BaGe3Pt in I4mm, tetragonal by r2SCAN meta-GGA -> relative increase in electrical resistivity with temperature at room temperature 0.36 % per K, resistivity ρ at T = 77 K 3.6 μΩ-cm, 8 nm wire resistivity at room temperature along the best of three axes 38 μΩ-cm, electronic mean free path λ at room temperature weighted by contribution to the current 9.2 nm, τ_Drude (300 K) 11 fs, electronic thermal conductivity from the Wiedemann–Franz law at room temperature 35 W m⁻¹ K⁻¹
Al3Ca3Ge2Pt in P-62m, hexagonal by r2SCAN meta-GGA -> relative increase in electrical resistivity with temperature at room temperature 0.38 % per K, resistivity ρ at T = 77 K 3.7 μΩ-cm, 8 nm wire resistivity at room temperature along the best of three axes 53 μΩ-cm, electronic mean free path λ at room temperature weighted by contribution to the current 10 nm, τ_Drude (300 K) 15 fs, electronic thermal conductivity from the Wiedemann–Franz law at room temperature 24 W m⁻¹ K⁻¹
Ba2TaO4 in I4/mmm by PBEsol+SOC -> relative increase in electrical resistivity with temperature at room temperature 0.42 % per K, resistivity ρ at T = 77 K 4.1 μΩ-cm, 8 nm wire resistivity at room temperature along the best of three axes 48 μΩ-cm, electronic mean free path λ at room temperature weighted by contribution to the current 6.9 nm, τ_Drude (300 K) 13 fs, electronic thermal conductivity from the Wiedemann–Franz law at room temperature 20 W m⁻¹ K⁻¹
CMo2 in P-31m, trigonal by r2SCAN meta-GGA -> relative increase in electrical resistivity with temperature at room temperature 0.39 % per K, resistivity ρ at T = 77 K 6.6 μΩ-cm, 8 nm wire resistivity at room temperature along the best of three axes 59 μΩ-cm, electronic mean free path λ at room temperature weighted by contribution to the current 2.3 nm, τ_Drude (300 K) 4.6 fs, electronic thermal conductivity from the Wiedemann–Franz law at room temperature 15 W m⁻¹ K⁻¹
B2Rh5Sc2Zn in P4/mbm, tetragonal by r2SCAN meta-GGA -> relative increase in electrical resistivity with temperature at room temperature 0.39 % per K, resistivity ρ at T = 77 K 5.1 μΩ-cm, 8 nm wire resistivity at room temperature along the best of three axes 36 μΩ-cm, electronic mean free path λ at room temperature weighted by contribution to the current 6.5 nm, τ_Drude (300 K) 14 fs, electronic thermal conductivity from the Wiedemann–Franz law at room temperature 20 W m⁻¹ K⁻¹
ScTe in P6_3/mmc, hexagonal by PBEsol+SOC -> relative increase in electrical resistivity with temperature at room temperature 0.36 % per K, resistivity ρ at T = 77 K 11 μΩ-cm, 8 nm wire resistivity at room temperature along the best of three axes 84 μΩ-cm, electronic mean free path λ at room temperature weighted by contribution to the current 5.4 nm, τ_Drude (300 K) 14 fs, electronic thermal conductivity from the Wiedemann–Franz law at room temperature 11 W m⁻¹ K⁻¹
Ba3Si4Zn2 in C2/m, monoclinic by r2SCAN meta-GGA -> relative increase in electrical resistivity with temperature at room temperature 0.37 % per K, resistivity ρ at T = 77 K 13 μΩ-cm, 8 nm wire resistivity at room temperature along the best of three axes 77 μΩ-cm, electronic mean free path λ at room temperature weighted by contribution to the current 6.6 nm, τ_Drude (300 K) 15 fs, electronic thermal conductivity from the Wiedemann–Franz law at room temperature 8.6 W m⁻¹ K⁻¹
half-Heusler MgPtSb in F-43m, cubic by r2SCAN meta-GGA -> relative increase in electrical resistivity with temperature at room temperature 0.35 % per K, resistivity ρ at T = 77 K 2.2 μΩ-cm, 8 nm wire resistivity at room temperature along the best of three axes 23 μΩ-cm, electronic mean free path λ at room temperature weighted by contribution to the current 10 nm, τ_Drude (300 K) 11 fs, electronic thermal conductivity from the Wiedemann–Franz law at room temperature 63 W m⁻¹ K⁻¹
CaNiIn2 in Cmcm by r2SCAN meta-GGA -> relative increase in electrical resistivity with temperature at room temperature 0.35 % per K, resistivity ρ at T = 77 K 2.8 μΩ-cm, 8 nm wire resistivity at room temperature along the best of three axes 22 μΩ-cm, electronic mean free path λ at room temperature weighted by contribution to the current 10 nm, τ_Drude (300 K) 15 fs, electronic thermal conductivity from the Wiedemann–Franz law at room temperature 49 W m⁻¹ K⁻¹
In3La3Rh2 in C2/m, monoclinic by r2SCAN meta-GGA -> relative increase in electrical resistivity with temperature at room temperature 0.34 % per K, resistivity ρ at T = 77 K 15 μΩ-cm, 8 nm wire resistivity at room temperature along the best of three axes 84 μΩ-cm, electronic mean free path λ at room temperature weighted by contribution to the current 4.1 nm, τ_Drude (300 K) 8.5 fs, electronic thermal conductivity from the Wiedemann–Franz law at room temperature 11 W m⁻¹ K⁻¹
PdTbTl in P-62m, hexagonal by r2SCAN meta-GGA -> relative increase in electrical resistivity with temperature at room temperature 0.34 % per K, resistivity ρ at T = 77 K 12 μΩ-cm, 8 nm wire resistivity at room temperature along the best of three axes 35 μΩ-cm, electronic mean free path λ at room temperature weighted by contribution to the current 4.7 nm, τ_Drude (300 K) 7.2 fs, electronic thermal conductivity from the Wiedemann–Franz law at room temperature 14 W m⁻¹ K⁻¹
Al2C3Nb5 in R-3m, rhombohedral by r2SCAN meta-GGA -> relative increase in electrical resistivity with temperature at room temperature 0.44 % per K, resistivity ρ at T = 77 K 2.7 μΩ-cm, 8 nm wire resistivity at room temperature along the best of three axes 34 μΩ-cm, electronic mean free path λ at room temperature weighted by contribution to the current 8.7 nm, τ_Drude (300 K) 15 fs, electronic thermal conductivity from the Wiedemann–Franz law at room temperature 25 W m⁻¹ K⁻¹
Ca3Pd in Pnma, orthorhombic by r2SCAN meta-GGA -> relative increase in electrical resistivity with temperature at room temperature 0.35 % per K, resistivity ρ at T = 77 K 5.4 μΩ-cm, 8 nm wire resistivity at room temperature along the best of three axes 54 μΩ-cm, electronic mean free path λ at room temperature weighted by contribution to the current 11 nm, τ_Drude (300 K) 26 fs, electronic thermal conductivity from the Wiedemann–Franz law at room temperature 28 W m⁻¹ K⁻¹
Zr5Ge3 in P63/mcm by r2SCAN meta-GGA -> relative increase in electrical resistivity with temperature at room temperature 0.37 % per K, resistivity ρ at T = 77 K 6.4 μΩ-cm, electronic mean free path λ at room temperature weighted by contribution to the current 6.3 nm, τ_Drude (300 K) 14 fs, electronic thermal conductivity from the Wiedemann–Franz law at room temperature 17 W m⁻¹ K⁻¹, intraband plasma frequency Ωp 2.8 eV
epsilon-NTa in P-62m, hexagonal by r2SCAN meta-GGA -> relative increase in electrical resistivity with temperature at room temperature 0.44 % per K, resistivity ρ at T = 77 K 1.2 μΩ-cm, 8 nm wire resistivity at room temperature along the best of three axes 31 μΩ-cm, electronic mean free path λ at room temperature weighted by contribution to the current 34 nm, τ_Drude (300 K) 40 fs, electronic thermal conductivity from the Wiedemann–Franz law at room temperature 64 W m⁻¹ K⁻¹
Sc3Si5 in Fdd2, orthorhombic by r2SCAN meta-GGA -> relative increase in electrical resistivity with temperature at room temperature 0.40 % per K, resistivity ρ at T = 77 K 4.0 μΩ-cm, 8 nm wire resistivity at room temperature along the best of three axes 44 μΩ-cm, electronic mean free path λ at room temperature weighted by contribution to the current 6.4 nm, τ_Drude (300 K) 12 fs, electronic thermal conductivity from the Wiedemann–Franz law at room temperature 20 W m⁻¹ K⁻¹
AuCuNiZn in Pmmm, orthorhombic by r2SCAN meta-GGA -> relative increase in electrical resistivity with temperature at room temperature 0.35 % per K, resistivity ρ at T = 77 K 0.95 μΩ-cm, 8 nm wire resistivity at room temperature along the best of three axes 17 μΩ-cm, electronic mean free path λ at room temperature weighted by contribution to the current 26 nm, τ_Drude (300 K) 30 fs, electronic thermal conductivity from the Wiedemann–Franz law at room temperature 140 W m⁻¹ K⁻¹
Al3AuLa in I4mm, tetragonal by r2SCAN meta-GGA -> relative increase in electrical resistivity with temperature at room temperature 0.37 % per K, resistivity ρ at T = 77 K 2.2 μΩ-cm, 8 nm wire resistivity at room temperature along the best of three axes 37 μΩ-cm, electronic mean free path λ at room temperature weighted by contribution to the current 17 nm, τ_Drude (300 K) 19 fs, electronic thermal conductivity from the Wiedemann–Franz law at room temperature 50 W m⁻¹ K⁻¹
AlNb6Te in Pm-3, cubic by r2SCAN meta-GGA -> relative increase in electrical resistivity with temperature at room temperature 0.37 % per K, resistivity ρ at T = 77 K 26 μΩ-cm, 8 nm wire resistivity at room temperature along the best of three axes 200 μΩ-cm, electronic mean free path λ at room temperature weighted by contribution to the current 1.0 nm, τ_Drude (300 K) 3.1 fs, electronic thermal conductivity from the Wiedemann–Franz law at room temperature 4.0 W m⁻¹ K⁻¹
In3Ir2Y3 in P-62m, hexagonal by r2SCAN meta-GGA -> relative increase in electrical resistivity with temperature at room temperature 0.34 % per K, resistivity ρ at T = 77 K 12 μΩ-cm, 8 nm wire resistivity at room temperature along the best of three axes 56 μΩ-cm, electronic mean free path λ at room temperature weighted by contribution to the current 4.0 nm, τ_Drude (300 K) 6.0 fs, electronic thermal conductivity from the Wiedemann–Franz law at room temperature 14 W m⁻¹ K⁻¹
C2SnTi3 MAX phase in P6_3/mmc, hexagonal by PBEsol+SOC -> relative increase in electrical resistivity with temperature at room temperature 0.45 % per K, resistivity ρ at T = 77 K 1.2 μΩ-cm, 8 nm wire resistivity at room temperature along the best of three axes 29 μΩ-cm, electronic mean free path λ at room temperature weighted by contribution to the current 13 nm, τ_Drude (300 K) 22 fs, electronic thermal conductivity from the Wiedemann–Franz law at room temperature 51 W m⁻¹ K⁻¹
Pt3Sn4 in R-3m, rhombohedral by PBEsol+SOC -> relative increase in electrical resistivity with temperature at room temperature 0.34 % per K, resistivity ρ at T = 77 K 3.4 μΩ-cm, 8 nm wire resistivity at room temperature along the best of three axes 26 μΩ-cm, electronic mean free path λ at room temperature weighted by contribution to the current 9.2 nm, τ_Drude (300 K) 9.5 fs, electronic thermal conductivity from the Wiedemann–Franz law at room temperature 46 W m⁻¹ K⁻¹
Heusler InNi2Zr by r2SCAN meta-GGA -> relative increase in electrical resistivity with temperature at room temperature 0.35 % per K, resistivity ρ at T = 77 K 8.9 μΩ-cm, 8 nm wire resistivity at room temperature along the best of three axes 53 μΩ-cm, electronic mean free path λ at room temperature weighted by contribution to the current 2.8 nm, τ_Drude (300 K) 6.2 fs, electronic thermal conductivity from the Wiedemann–Franz law at room temperature 16 W m⁻¹ K⁻¹
paolovite (Pd2Sn) by PBEsol+SOC -> relative increase in electrical resistivity with temperature at room temperature 0.34 % per K, resistivity ρ at T = 77 K 4.2 μΩ-cm, 8 nm wire resistivity at room temperature along the best of three axes 31 μΩ-cm, electronic mean free path λ at room temperature weighted by contribution to the current 7.9 nm, τ_Drude (300 K) 11 fs, electronic thermal conductivity from the Wiedemann–Franz law at room temperature 36 W m⁻¹ K⁻¹
Au5Ba in P6/mmm, hexagonal by PBEsol+SOC -> relative increase in electrical resistivity with temperature at room temperature 0.34 % per K, resistivity ρ at T = 77 K 6.5 μΩ-cm, 8 nm wire resistivity at room temperature along the best of three axes 27 μΩ-cm, electronic mean free path λ at room temperature weighted by contribution to the current 6.4 nm, τ_Drude (300 K) 8.7 fs, electronic thermal conductivity from the Wiedemann–Franz law at room temperature 26 W m⁻¹ K⁻¹
InMg2Pd in P4/mmm, tetragonal by r2SCAN meta-GGA -> relative increase in electrical resistivity with temperature at room temperature 0.35 % per K, resistivity ρ at T = 77 K 1.2 μΩ-cm, 8 nm wire resistivity at room temperature along the best of three axes 15 μΩ-cm, electronic mean free path λ at room temperature weighted by contribution to the current 21 nm, τ_Drude (300 K) 16 fs, electronic thermal conductivity from the Wiedemann–Franz law at room temperature 120 W m⁻¹ K⁻¹
Heusler ScPd2Sn in Fm-3m by PBEsol+SOC -> relative increase in electrical resistivity with temperature at room temperature 0.34 % per K, resistivity ρ at T = 77 K 12 μΩ-cm, 8 nm wire resistivity at room temperature along the best of three axes 70 μΩ-cm, electronic mean free path λ at room temperature weighted by contribution to the current 3.1 nm, τ_Drude (300 K) 4.8 fs, electronic thermal conductivity from the Wiedemann–Franz law at room temperature 14 W m⁻¹ K⁻¹
Al2Ba in Fd-3m, cubic by r2SCAN meta-GGA -> relative increase in electrical resistivity with temperature at room temperature 0.36 % per K, resistivity ρ at T = 77 K 5.4 μΩ-cm, 8 nm wire resistivity at room temperature along the best of three axes 50 μΩ-cm, electronic mean free path λ at room temperature weighted by contribution to the current 5.2 nm, τ_Drude (300 K) 6.3 fs, electronic thermal conductivity from the Wiedemann–Franz law at room temperature 23 W m⁻¹ K⁻¹
Ir3Cu in R-3m by PBEsol+SOC -> relative increase in electrical resistivity with temperature at room temperature 0.36 % per K, resistivity ρ at T = 77 K 1.3 μΩ-cm, 8 nm wire resistivity at room temperature along the best of three axes 12 μΩ-cm, electronic mean free path λ at room temperature weighted by contribution to the current 8.1 nm, τ_Drude (300 K) 12 fs, electronic thermal conductivity from the Wiedemann–Franz law at room temperature 84 W m⁻¹ K⁻¹
Mo2N in Pmmn by r2SCAN meta-GGA -> relative increase in electrical resistivity with temperature at room temperature 0.41 % per K, resistivity ρ at T = 77 K 2.5 μΩ-cm, 8 nm wire resistivity at room temperature along the best of three axes 18 μΩ-cm, electronic mean free path λ at room temperature weighted by contribution to the current 5.5 nm, τ_Drude (300 K) 10 fs, electronic thermal conductivity from the Wiedemann–Franz law at room temperature 28 W m⁻¹ K⁻¹
Au3In4La in P4/mmm, tetragonal by PBEsol+SOC -> relative increase in electrical resistivity with temperature at room temperature 0.34 % per K, resistivity ρ at T = 77 K 5.0 μΩ-cm, 8 nm wire resistivity at room temperature along the best of three axes 29 μΩ-cm, electronic mean free path λ at room temperature weighted by contribution to the current 7.1 nm, τ_Drude (300 K) 8.7 fs, electronic thermal conductivity from the Wiedemann–Franz law at room temperature 33 W m⁻¹ K⁻¹
Ga4MgYb in P-6m2, hexagonal by r2SCAN meta-GGA -> relative increase in electrical resistivity with temperature at room temperature 0.36 % per K, resistivity ρ at T = 77 K 4.1 μΩ-cm, 8 nm wire resistivity at room temperature along the best of three axes 44 μΩ-cm, electronic mean free path λ at room temperature weighted by contribution to the current 16 nm, τ_Drude (300 K) 23 fs, electronic thermal conductivity from the Wiedemann–Franz law at room temperature 32 W m⁻¹ K⁻¹